First-principles data

ωB97M-V//ωB97X-D3(BJ) gives the gas-phase dissociative ionization e⁻ + SiCl3(NCO) → SiCl2(NCO)⁺ + Cl + 2 e⁻ (remark: not checked against measurements) a thermochemical threshold at 0 K of 12.34 eV.